1. Li4CuCl5 in R3m: TPSS (remark: doubtful: it includes the strain energy of another functional's geometry) energy of formation -1.56 eV/atom
2. C₂H₈AtN in #12: rVV10 shear modulus (Hill average) 4.30 GPa, Young's modulus (Hill average) 11.50 GPa, Poisson's ratio (Hill average) 0.337
3. Ti₅Pb in #65, (001) in-plane biaxial strain of -0.5%: r2SCAN lattice constant a 4.078 Å, lattice constant b 13.17 Å, lattice constant c 4.060 Å, density 6.802 g/cm³, mean distance to the nearest neighbour 2.853 Å, shortest distance from Ti to its first shell of neighbours 2.836 Å
4. Mg4CuGa in I422, +1.6% biaxial strain in the (110) plane: PBEsol volume 19.2 Å³/atom
5. Ru9Pt in P-6m2: PBEsol density of states within about 0.2 eV of the Fermi level 0.849 states/eV per atom
6. Rb2PdH6 in Fm-3m, +1% biaxial strain in the (001) plane: PBEsol computed band gap 3.41 eV
7. Nb₂Re₂S₅Te₃ in #156: LDA density of states within about 0.4 eV of the Fermi level 0.746 states/eV per atom
8. CaInCl₃ in #160: PBEsol shear modulus (Hill average) 9.65 GPa, Young's modulus (Hill average) 25.23 GPa, elastic constant C11 36.29 GPa, elastic constant C12 15.37 GPa, elastic constant C13 16.72 GPa
9. AlGa in #166, (0001) in-plane biaxial strain of -0.5%: PBEsol (remark: doubtful: the k-mesh, or the interpolation on it, may be too coarse) energy relative to the unstrained cell 0.347 meV/atom, mean in-plane stress, positive in tension -0.637 GPa
10. Pd₃Cu₂AgIn₂ in #160, lattice fixed to that of Pd₃Au₂AgIn₂: r2SCAN mean distance to the nearest neighbour 2.768 Å, mean distance from the Cu site to its first shell of neighbours 2.914 Å
11. Y₂OsPt₃Si₄ in #115, (001) in-plane biaxial strain of +1.2%: r2SCAN density of states within about 0.2 eV of the Fermi level 0.282 states/eV per atom, energy relative to the unstrained cell 4.090 meV/atom, mean in-plane stress, positive in tension 3.201 GPa
12. CsMnF₆ in #166: MACE-MPA-0 (machine-learned potential) volume 19.8 Å³/atom
13. Sr₂Cu₃O₅ in #71: PET-MAD-S 1.6 (machine-learned potential) volume 12.3 Å³/atom
14. BaSn₂Te₃ in #164, P3m1 configuration, 17% heteroatomic pairs: PET-OMAD-S (machine-learned potential) volume 34.6 Å³/atom
15. NiAu₄Cu₃ in #47: PET-OMat-S (machine-learned potential) volume 14.7 Å³/atom
16. sulfur dioxide (SO₂) in #225: HSE06+D3(BJ) (remark: doubtful: it includes the strain energy of another functional's geometry) energy relative to the Aea2 structure 1922 meV/atom